a Σ5(310) molybdenum grain boundary (3-fold cell) with carbon segregated to interstitial site 1 and sulfur to both the spacious and tight substitutional sites was studied in r²SCAN, where its volume expansion per unit boundary area equals 1.11 angstrom and its RA equals 1.253 fΩ m².
Within r²SCAN, a Σ3(112) Cu GB with S inserted in cavity 1 is found to have a volume expansion per unit boundary area of 1.11 angstrom and a RA of 0.674 fΩ m².
Within r²SCAN, a Σ19(331) grain boundary in Cu with O for its roomy atom and its tight atom taken out, in a 2-fold cell is found to have a volume expansion per unit boundary area of 0.427 angstrom and a RA of 0.783 fΩ m².